Calculated properties

## Ca2Cu2O5 in Pna21
r2SCAN results
rigidity modulus: 37.2 GPa
E: 94.9 GPa
Poisson's ratio: 0.27
crystallographic density Dx: 4.12 g/cc
incompressibility K: 64.9 GPa
universal elastic anisotropy index: 1.1

## tetragonal ordered Hf1.5Ti0.5Zn in P4mm
r2SCAN results
mean interband ε″ (800–2500 nm): 23

## monoclinic AgFeSc3 in P21/m
r2SCAN results
E_form: -0.08 eV/atom

## hexagonal SnV4SiC2 in P-6m2
r2SCAN results
V 3d projected DOS at the Fermi level (states/eV per V atom): 1.05
Sn 5s projected DOS at the Fermi level (states/eV per Sn atom): 0.081
Sn 5p projected DOS at the Fermi level (states/eV per Sn atom): 0.16
Si 3p projected DOS at the Fermi level (states/eV per Si atom): 0.23
C 2p projected DOS at the Fermi level (states/eV per C atom): 0.076

## NaYO2 in C2/c
r2SCAN results
Y 4d PDOS per atom integrated over occupied states: 1.3
occupied Y 4d band centre relative to the VBM: -1.68 eV
O 2p PDOS per atom integrated over occupied states: 5.1
occupied O 2p band centre relative to the VBM: -1.11 eV

## orthorhombic Mg2OSe in Pmmn
r2SCAN results
bulk modulus B: 90 GPa

## orthorhombic potassium triselenide (K2Se3) in Cmc21
r²SCAN+rVV10 results
electron m* (∥ a): 0.25 m_0
electron effective mass along c: 0.54 m_0
b-axis electron effective mass: 7.2 m_0

## triclinic C4H6CoN14 in P-1
r²SCAN+rVV10 results
electron effective mass along [101]: 4.1 m_0

## triclinic LiMn2(PO4)2·2H2O in P1
r²SCAN+U results
shortest H–O bond length: 0.98 Å
shortest P–O bond length: 1.53 Å
shortest Mn–O bond length: 1.88 Å
shortest Li–O bond length: 1.95 Å

## CrF5 in C2/c
r²SCAN+U+rVV10 shifted to the HSE06 gap results
static index of refraction (electronic only): 1.91
electronic dielectric constant: 3.66
n(589 nm): 2.02
Δn(λ → ∞): 0.283
Δn(589 nm): 0.340
E_onset (direct absorption, α = 1/μm): 2.48 eV

## omega-Al7Cu2Rh
r2SCAN results
average net Bader charge per Rh atom: -5.11 e
average net Bader charge per Cu atom: -1.86 e
average net Bader charge per Al atom: 1.26 e

## cubic Zn3CoBa in Pm-3m
r2SCAN results
shortest Co–Zn bond length: 2.36 Å
shortest Ba–Zn bond length: 3.34 Å

## monoclinic AuPCl4 in P21/c
r²SCAN+rVV10 results
shortest P–Cl bond length: 2.01 Å
shortest Au–P bond length: 2.20 Å
shortest Au–Cl bond length: 2.30 Å

## HfFeB4 in Pbam
r2SCAN results
average net Bader charge per Hf atom: 1.94 e
average net Bader charge per Fe atom: 0.41 e
average net Bader charge per B atom: -0.59 e

## triclinic Pu2InBa3O9 in P1
r²SCAN+U results
energy above the convex hull: 18 meV/atom
crystallographic density Dx: 7.94 g/cc

## monoclinic MoHfCa2O6 in P21/c
r²SCAN+U results
mean atomic volume: 12.4 Å³ per atom